Simulation summary

compound  case  functional  remark  stable charge state q for E_F anywhere in the Si0.5Ge0.5 band gap [e]
Si DB backed by three O atoms near the Si0.5Ge0.5(001)/SiO2 interface, Si0.5Ge0.5 strained to Si  distance from interface 2 into the amorphous SiO2: 3.2 Å  TASK  one site in one model; shallow levels aren't counted  0.00